Computed values

PtIrTi$_2$Ge$_2$ (space group #115) by rSCAN => density of states N(E) averaged over approximately E$_F$ ± 0.4 eV 0.840 states/eV per atom
CdCu$_2$SiSe$_4$ (space group #121) by PET-OMat-S+D3(BJ) (machine-learned potential) => minimum optical phonon frequency ω$_{min}$ at the Γ point (imaginary modes negative) 33.95 cm-1, lattice thermal conductivity at 300 K, averaged over x, y and z 2.264 W/mK, lattice contribution to the thermal conductivity normal to the c axis at 300 K 2.432 W/mK, c-axis lattice thermal conductivity at 300 K 1.929 W/mK, mean κ$_{lat}$ of the monoisotopic crystal at T = 300 K 2.280 W/mK
Pb$_2$SeTe (space group #166) by optB88-vdW => cell volume per atom 33.8 Å³/atom
NbFr$_2$OF$_5$ (space group #107), [100] axis strained uniaxially by -3% by DD-r2SCANH => calculated electronic band gap 9.19 eV